Computed values

- Heusler Ru₂TiSn: r2SCAN crystal density 10.02 g/cm^3, signed distance to the hull of all other phases (positive above) -137 meV atom⁻¹, cohesive energy 5.78 eV atom⁻¹
- V5O4S in P63/mmc: r2SCAN crystal density 5.39 g/cm^3, cohesive energy 5.72 eV atom⁻¹